crystal & symmetry & system & method & result & expt. \\
\hline
NbWCN & Pmm2, #25 & - & PET-OMat-S (machine-learned potential) & lowest zone-centre optic mode frequency (negative when imaginary) 198.0 cm⁻¹ & - \\
hexagonal GaN & - & - & PBEsol & lowest zone-centre optic mode frequency (negative when imaginary) 136.4 cm⁻¹; average electronic part of the relative permittivity 5.901 & electronic permittivity 5.35 (hexagonal, 298 K) \\
trigonal Te & P3121 & - & PET-OMAD-S (machine-learned potential) & lowest zone-centre optic mode frequency (negative when imaginary) 77.76 cm⁻¹ & - \\
NaMn2InS4 & I-42m, #121 & - & SevenNet-l3i5 (machine-learned potential) & lowest zone-centre optic mode frequency (negative when imaginary) 78.72 cm⁻¹ & - \\
C & Fd-3m & -3% uniaxial strain along [001], other dimensions held & LCBOP (force field) & lowest zone-centre optic mode frequency (negative when imaginary) 952.8 cm⁻¹ & - \\
Pb2TiSnO6 & Pmm2 & - & MACE-MPA-0 (machine-learned potential) & lowest zone-centre optic mode frequency (negative when imaginary) -41.34 cm⁻¹ & - \\
Ru2ZrN3 & P-3m1, #164 & - & MACE-MPA-0 (machine-learned potential) & lowest zone-centre optic mode frequency (negative when imaginary) -314.1 cm⁻¹ & - \\
NaYbS2 & R-3m, #166 & with the lattice vectors of NaYbSe2 & PBEsol & lowest zone-centre optic mode frequency (negative when imaginary) 82.68 cm⁻¹; average electronic part of the relative permittivity 5.047; directionally averaged long-wavelength refractive index 2.247; extraordinary minus ordinary refractive index -0.316 & - \\
Au2FI & Amm2 & - & PBE+D3(BJ) & lowest zone-centre optic mode frequency (negative when imaginary) 64.01 cm⁻¹ & - \\
HfWN2 & P-6m2, #187 & - & PBE & lowest zone-centre optic mode frequency (negative when imaginary) 124.3 cm⁻¹ & - \\
zincblende SiGe & - & (001)-plane biaxial strain: -1% & PBE & lowest zone-centre optic mode frequency (negative when imaginary) 402.0 cm⁻¹ & - \\
PbBi2SnO6 & R3, #146 & - & LDA & lowest zone-centre optic mode frequency (negative when imaginary) 83.11 cm⁻¹; average electronic part of the relative permittivity 6.847; directionally averaged long-wavelength refractive index 2.617; extraordinary minus ordinary refractive index -0.104 & - \\
L12 Ag3In & - & - & r2SCAN+D4 & lowest zone-centre optic mode frequency (negative when imaginary) 93.60 cm⁻¹ & - \\
HfWV2O8 & P2 & - & PET-OMat-S (machine-learned potential) & lowest zone-centre optic mode frequency (negative when imaginary) 109.3 cm⁻¹ & - \\
MgHg7O8 & P3m1, #156 & - & SevenNet-0 (machine-learned potential) & lowest zone-centre optic mode frequency (negative when imaginary) 11.00 cm⁻¹ & - \\
wurtzite GaAs & P63mc, #186 & - & PET-OMat-S+D3(BJ) (machine-learned potential) & lowest zone-centre optic mode frequency (negative when imaginary) 49.33 cm⁻¹ & - \\